the gas-phase reaction Ru(acac)3 → Ru(acac)2 + acac, acac: acetylacetonate by a collision-limit estimate on ωB97M-V//PBE0-D3(BJ) with Lindemann falloff (remark: not checked against measurements) -> decadic logarithm of the maximum rate coefficient in s⁻¹ at 300 °C in 100 Pa of N2 -6.9
gas-phase reaction SiI2 → SiI + I by a collision-limit estimate on r2SCAN-D4//PBE0-D3(BJ) with Lindemann falloff (remark: not checked against measurements) -> decadic logarithm of the maximum rate coefficient in s⁻¹ at 300 °C in 100 Pa of N2 -14.7
the gas-phase reaction MoO2F → MoOF + O by a collision-limit estimate on r2SCAN-D4//PBE0-D3(BJ) with Lindemann falloff (remark: not checked against measurements) -> decadic logarithm of the maximum rate coefficient in s⁻¹ at 300 °C in 100 Pa of N2 -43.4
gas-phase reaction Ir(MeCp)(chd) → IrH(chd) + cyclo[C(CH2)CHCHCHCH], chd: 1,3-cyclohexadiene by transition-state theory on r2SCAN-D4//PBE0-D3(BJ) with Lindemann falloff (remark: the same calculation in ωB97M-V missed its lab check on main-group rates; the saddle lies below the separated products; a bond opens before this saddle, over an unknown barrier) -> decadic logarithm of the maximum rate coefficient in s⁻¹ at 300 °C in 100 Pa of N2 -12.8
gas-phase reaction AlF2I → AlFI + F by a collision-limit estimate on PBE0-D3(BJ) with Lindemann falloff (remark: not checked against measurements) -> decadic logarithm of the maximum rate coefficient in s⁻¹ at 300 °C in 100 Pa of N2 -41.0
gas-phase reaction CH3CH(CH3)NCCHNC(CH3)CH3 → CH3C(CH3)NCHCN + CH3CHCH3 by a collision-limit estimate on PBE0-D3(BJ) with Lindemann falloff (remark: not checked against measurements) -> decadic logarithm of the maximum rate coefficient in s⁻¹ at 300 °C in 100 Pa of N2 3.8
gas-phase reaction Rh(EtCp)(cod) → Rh(CH3)(cod) + cyclo[C(CH2)CHCHCHCH], cod: 1,5-cyclooctadiene by transition-state theory on PBE0-D3(BJ) with Lindemann falloff (remark: the same calculation in ωB97M-V missed its lab check on main-group rates; the saddle lies below the separated products; a bond opens before this saddle, over an unknown barrier) -> decadic logarithm of the maximum rate coefficient in s⁻¹ at 300 °C in 100 Pa of N2 -11.8
the gas-phase reaction RhCp(CO)2 → Rh(CO)2 + Cp by a collision-limit estimate on ωB97M(2)//PBE0-D3(BJ) with Lindemann falloff (remark: not checked against measurements; far from the other functionals) -> decadic logarithm of the maximum rate coefficient in s⁻¹ at 300 °C in 100 Pa of N2 -17.1
gas-phase reaction WO2Cl → WO2 + Cl by a collision-limit estimate on PBE0-D3(BJ) with Lindemann falloff (remark: not checked against measurements) -> decadic logarithm of the maximum rate coefficient in s⁻¹ at 300 °C in 100 Pa of N2 -29.6
the gas-phase reaction NiO → Ni + O by a collision-limit estimate on ωB97M(2)//PBE0-D3(BJ) with Lindemann falloff (remark: not checked against measurements; a ground state's spin is unsure) -> decadic logarithm of the maximum rate coefficient in s⁻¹ at 300 °C in 100 Pa of N2 -32.6
the gas-phase reaction AlCpI2 → AlCp + I2 by transition-state theory on PBE0-D3(BJ) with Lindemann falloff (remark: the same calculation in ωB97M-V missed its lab check on main-group rates; the saddle lies below the separated products; a bond opens before this saddle, over an unknown barrier) -> decadic logarithm of the maximum rate coefficient in s⁻¹ at 300 °C in 100 Pa of N2 -11.7
gas-phase reaction CH3CCCCH → CH2CCCCH + H by a collision-limit estimate on PBE0-D3(BJ) with Lindemann falloff (remark: not checked against measurements) -> decadic logarithm of the maximum rate coefficient in s⁻¹ at 300 °C in 100 Pa of N2 -14.4